DFT results

IrCuAl2 in Fm-3m, Zn incorporated on the Al sublattice (ZnAl), 1 in 16 by PET-OMat-S (machine-learned potential) -> substitution energy 0.71 eV
ScHfIr2 in P4/mmm, Ta substituting for Sc, 1 in 8 by DFT-r2SCAN -> substitution energy 1.76 eV
Cs4AuHCl2 in P2/m, S substituting for Cl (site 1 of 2), 1 in 8 by DFT-r2SCAN -> substitution energy 3.27 eV
NiAs-type AlAs in P63/mmc, O incorporated on the As sublattice (OAs), 1 in 18 by SevenNet-0 (machine-learned potential) -> substitution energy -3.68 eV
BaCo2S3 in Cmcm, N incorporated on the S sublattice (NS) (4-fold site), 1 in 12 by DFT-HSE06 (remark: doubtful: it includes the strain energy of another functional's geometry) -> substitution energy 2.21 eV
ScIn2CrO6 in R3, Sn incorporated on the In sublattice (SnIn) (site 2 of 2), 1 in 8 by DFT-r2SCAN -> substitution energy 1.65 eV
MgCd4SeTe4 in Cm, S incorporated on the Te sublattice (STe) (site 3 of 4), 1 in 12 by mBEEF (remark: doubtful: it includes the strain energy of another functional's geometry) -> substitution energy -0.73 eV
CeCoSi2 in Cmcm, Ge incorporated on the Si sublattice (GeSi) (3-fold site), 1 in 16 by DFT-HSE06 (remark: doubtful: it includes the strain energy of another functional's geometry) -> substitution energy 0.15 eV
Ga6P5As in P31m, C substituting for P (site 1 of 2), 1 in 15 by DFT-PBEsol (remark: doubtful) -> substitution energy 2.59 eV
Co2AlSi2 in P-3m1, Pd incorporated on the Al sublattice (PdAl), 1 in 6 by DFT-PBEsol (remark: doubtful) -> substitution energy 1.72 eV
CuBC4N4 in P-43m, Ag substituting for Cu, 1 in 4 by DFT-PBEsol -> substitution energy 1.05 eV
Sr2MnNi3Ge4 in C222, Ag substituting for Ni (5-fold site), 1 in 9 by DFT-r2SCAN -> substitution energy 0.61 eV
TiCu3S4 in P-43m, Se substituting for S, 1 in 16 by DFT (LDA) (remark: doubtful: it includes the strain energy of another functional's geometry) -> substitution energy 0.45 eV
Pt3Al in Pm-3m, Mo substituting for Al, 1 in 8 by DFT-HSE06 (remark: doubtful: it includes the strain energy of another functional's geometry) -> substitution energy 1.91 eV
K2AuBi in Cmcm, Ge incorporated on the Bi sublattice (GeBi), 1 in 8 by DFT-PBEsol -> substitution energy 0.98 eV
Nb3Si2 in P4/mbm, Sn substituting for Nb (4-fold site), 1 in 18 by PET-MAD-S 1.6 (machine-learned potential) -> substitution energy 2.45 eV
SnSi3C2Ge2 in Pm, Nb substituting for Sn (site 1 of 2), 1 in 4 by DFT-HSE06 (remark: doubtful: it includes the strain energy of another functional's geometry) -> substitution energy 0.68 eV
CuBiHfS4 in Imma, Ta incorporated on the Hf sublattice (TaHf), 1 in 4 by DFT-PBEsol -> substitution energy 1.89 eV
CaPd6As4 in P-6m2, P substituting for As (9-fold site), 1 in 12 by DFT-HSE06 (remark: doubtful: it includes the strain energy of another functional's geometry) -> substitution energy -0.06 eV
ordered In0.25Al0.75P in P-4m2, Hg incorporated on the Al sublattice (HgAl) (site 1 of 2), 1 in 12 by PET-OMat-S (machine-learned potential) -> substitution energy 2.12 eV
Cd2Hg2SeTe3 in Pmm2, As incorporated on the Te sublattice (AsTe) (site 1 of 2), 1 in 12 by vdW-DF3-opt2 (remark: doubtful: it includes the strain energy of another functional's geometry) -> substitution energy 1.02 eV
Hf3CuGa3 in C2/m, Zr incorporated on the Hf sublattice (ZrHf) (9-fold site), 1 in 18 by r2SCAN+SOC (remark: doubtful: it includes the strain energy of another functional's geometry) -> substitution energy -0.25 eV
Mg2Ir5B2Ge in P4/mbm, P incorporated on the B sublattice (PB), 1 in 8 by DFT-HSE06 (remark: doubtful: it includes the strain energy of another functional's geometry) -> substitution energy 1.13 eV
MgHfIr2 in P4/mmm, Zn substituting for Mg, 1 in 8 by BEEF-vdW -> substitution energy 0.43 eV